{"formula": "Cu3NiO6H6Cl2", "sg": "R-3m", "xc": "r2SCAN+U", "energy of formation [eV/atom]": -1.04}